Simulation summary

- 4H-SiC, +4.5% shear strain between [1-100] and [11-20]: DFT-HSE06 calculated band gap 2.7 eV; vs measured: unstrained SiC (4H, P63mc): band gap = 3.2 eV (298 K)
- monoclinic SnBiTe₃ (P2₁/m): rev-vdW-DF2 density of states within about 0.2 eV of the Fermi level 0.433 states/eV per atom
- La2CCl2 (P-3m1): PET-OMat-S+D3(BJ) (machine-learned potential) bulk modulus 37 GPa
- SrCa3O4 (Pm-3m): DFT-PBEsol shear modulus (Hill average) 72.94 GPa, Young's modulus (Hill average) 178.8 GPa, elastic constant C11 214.2 GPa, elastic constant C12 56.10 GPa, elastic constant C44 69.13 GPa
- trigonal CdZn₂Te₃ (P3m1): MACE-MPA-0 (machine-learned potential) elastic constant C44 13.82 GPa, Poisson's ratio (Hill average) 0.323, longitudinal speed of sound in a polycrystal 3.408 km/s, transverse speed of sound in a polycrystal 1.742 km/s, elastic Debye temperature 182.9 K
- rhombohedral InGaAl₃Sb₅ (R3m), -3% biaxial strain in the (0001) plane: DFT-HSE06 volume 29 Å³/atom
- orthorhombic TiPSe (Immm): DFT-HSE06 calculated band gap 0.0 eV
- Lu2NBi (P4/nmm), at 8 GPa: DFT-r2SCAN volume 20 Å³/atom
- orthorhombic ZrMo₃S₈ (Imm2), +2% biaxial strain in the (010) plane: DFT (LDA) (remark: doubtful: the average over energy may be far from the value at the Fermi level itself, and can even change the other way) density of states within about 0.4 eV of the Fermi level 0.329 states/eV per atom
- monoclinic RbKOsO₂F₄ (Cm): DFT-HSE06 lattice constant a 10.06 Å, lattice constant b 6.111 Å, lattice constant c 4.820 Å, density 4.743 g/cm³, mean distance to the nearest neighbour 2.115 Å, β of the conventional cell 92.22 °
- tetragonal RbGeTe₂ (I4/mcm): LAK density of states within about 0.2 eV of the Fermi level 0.284 states/eV per atom
- orthorhombic Ir₅Ni (Amm2), at 4 GPa: v2-sregTM density of states within about 0.2 eV of the Fermi level 1.339 states/eV per atom
- TaPt2S3Se3 (Cm), +3.6% biaxial strain in the (100) plane: HSE06+D3(BJ) calculated band gap 0.0 eV
- AlGaN2 (R-3m): evGW0@r2SCAN calculated smallest direct gap 4.564 eV
- monoclinic C₂As₂F₁₂N₂Te₄ (P2₁/c), at 8 GPa: r2SCAN+D3(BJ) (remark: doubtful) hole mass (harmonic mean over directions) 1.284 m_e
- orthorhombic MgCu₂ZnO₄ (Pmm2), Pmm2 order with 33% unlike pairs: DFT-r2SCAN density of states within about 0.4 eV of the Fermi level 0.545 states/eV per atom, energy relative to the Pmm2 order with 100% unlike pairs 48.44 meV/atom
- orthorhombic CaSn₂Te₃ (Immm): DFT-PBEsol bulk modulus 45 GPa
- monoclinic Ag₆AlIn₃ (Cm): PET-OMAD-S (machine-learned potential) volume 18 Å³/atom
- orthorhombic IrNi₃Ge₂Si₂ (Amm2): rMS-RPBEl (remark: doubtful: it includes the strain energy of another functional's geometry) formation energy -0.3 eV/atom
- monoclinic Be₂Ge₂P₃Bi (C2): HSE12s calculated band gap 0.8 eV
- orthorhombic Cd₂PtSn (Cmc2₁), +0.5% uniaxial strain along [001]: optB88-vdW density of states within about 0.2 eV of the Fermi level 0.349 states/eV per atom
- monoclinic CdZn₄Se₃Te₂ (Cm): DFT-r2SCAN volume 26 Å³/atom
- hexagonal Au₃Ge (P6₃/mmc): DFT-r2SCAN density 15.36 g/cm³, mean distance to the nearest neighbour 2.823 Å, lattice constant a 5.651 Å, lattice constant c 5.188 Å, mean distance from the Au site to its 12 nearest neighbours 2.945 Å
- hexagonal CsLuTe₂ (P6₃/mmc): DFT-PBEsol elastic constant C13 19.39 GPa, elastic constant C33 59.46 GPa, elastic constant C44 20.61 GPa, Poisson's ratio (Hill average) 0.252, longitudinal speed of sound in a polycrystal 2.916 km/s, transverse speed of sound in a polycrystal 1.679 km/s
- trigonal MnScSb₂ (P3̄m1): DFT-PBEsol formation energy -0.4 eV/atom
- rhombohedral Zn₂LaBiO₆ (R3̄): DFT-HSE06 calculated smallest direct gap 3.476 eV
- Sn6Ge5Si5 (P3m1), +2% biaxial strain in the (0001) plane: GFN1-xTB (tight binding) energy relative to the unstrained cell 6.729 meV/atom, mean in-plane stress, positive in tension 2.037 GPa
- cubic MgS (F4̄3m): vdW-DF3-opt2 energy relative to the P3m1 structure 1.79 meV/atom
- KBa2O6Br (Fm-3m): DFT (LDA) calculated smallest direct gap 1.387 eV
- monoclinic InAl₂BAs₄ (Cm): DFT-r2SCAN volume 22 Å³/atom
- hexagonal Hf₃Zr₃GeSi₂ (P6̄2m), +0.5% biaxial strain in the (11-20) plane: DFT-r2SCAN (remark: doubtful) density of states within about 0.2 eV of the Fermi level 0.495 states/eV per atom
- dolomite CaMgC2O6 (R-3), +1.6% uniaxial strain along [11-20]: DD-r2SCANH calculated smallest direct gap 10.28 eV